Sn$_{4}$GeS$_{4}$Se$_{6}$ (Cm), free-standing 2D crystal, 1-layer slab by HSE06+D3(BJ) → electron affinity χ 5.24 eV
AgZn$_{2}$GaO$_{4}$ (1 0 0) (I$\bar{4}$2m), 7.2 Å slab by HISS → electron affinity χ 5.47 eV
In$_{3}$GaTeSe$_{3}$ (Pm), free-standing 2D crystal, 1-layer slab by LDA (remark: doubtful) → electron affinity χ 4.39 eV
Mo$_{2}$S$_{2}$SeTe, free-standing 2D crystal by HSE06 (remark: doubtful) → electron affinity χ 3.68 eV
HfVO$_{4}$ (0 0 1) (Pmmm), 10.0 Å slab by HSE06 (remark: doubtful) → electron affinity χ 7.38 eV
Cs$_{2}$SeCl$_{6}$ (cesium hexachloroselenate) (Fm$\bar{3}$m), (1 1 0) surface plane, 10.9 Å slab by PBEsol → electron affinity χ 4.09 eV
Sb$_{2}$Te$_{3}$ (antimony(III) telluride), S dopant on a Te site (STe) (3-fold site) in a sheet, 1/36 substitution by HSE06 (remark: doubtful) → electron affinity χ 4.30 eV
fergusonite gadolinium niobate (1 1 0), 4.8 Å slab by PBEsol → electron affinity χ 2.98 eV
InAlAsSb (1 0 0) (Pmn2$_{1}$), 19.5 Å slab by SG4 → electron affinity χ 3.88 eV
Na5HCl4 (I4/mmm), (100) surface, 3.9 Å film by WC → electron affinity χ 1.24 eV
MgZn$_{2}$Se$_{2}$Te (0 1 0) (Cm), 6.2 Å slab by HSE06 → electron affinity χ 3.14 eV
tetragonal hafnia (1 0 0), 5.3 Å slab by r2SCAN → electron affinity χ 1.83 eV; vs expt.: HfO2 (phase not stated): electron affinity 2.7 eV
In$_{5}$P$_{2}$AsSb$_{2}$ (1 0 0) (Imm2), 8.7 Å slab by r2SCAN → electron affinity χ 3.82 eV
Cd$_{5}$OS$_{4}$ (1 0 0) (I$\bar{4}$m2), 8.1 Å slab by r²SCAN+D3(BJ) (remark: doubtful: the cells may differ in a second way, such as a distortion that only some of them made, so their differences needn't come from the stated change) → electron affinity χ 4.41 eV
MgBeZn$_{2}$O$_{4}$ (1 0 0) (I$\bar{4}$2m), 11.0 Å slab by r2SCAN → electron affinity χ 5.19 eV
Cu2CdSiS2Se2 (Fmm2), (110) surface, 5.5 Å film by BEEF-vdW → electron affinity χ 4.84 eV
CaMg5As4 (P-3m1), (11-20) surface, 6.4 Å film by r²SCAN+D4 → electron affinity χ 3.59 eV
InHBr (0 0 1) (C2/m), 8.9 Å slab by HSE03 → electron affinity χ 2.58 eV
Sc$_{2}$As$_{2}$STe$_{5}$, free-standing 2D crystal by optB88-vdW (remark: doubtful) → electron affinity χ 4.59 eV
NaHgSe (0 1 0) (C2/m), 13.4 Å slab by r²SCAN-L → electron affinity χ 2.93 eV
Ge$_{2}$O$_{3}$, free-standing 2D crystal by LAK → electron affinity χ 1.74 eV
Pd2Se3, neutral Pd-on-Se antisite (3-fold site) in a sheet, 20-atom cell by PBEsol (remark: doubtful) → electron affinity χ 4.56 eV
LiSnBr$_{3}$, neutral Sn monovacancy (VSn) in a sheet, cell size N$_{atoms}$ = 20 by HSE06 (remark: doubtful) → electron affinity χ 4.97 eV
BaAl$_{2}$Te$_{4}$ (1 0 0) (P4/nbm), 8.4 Å slab by HSE06 → electron affinity χ 3.17 eV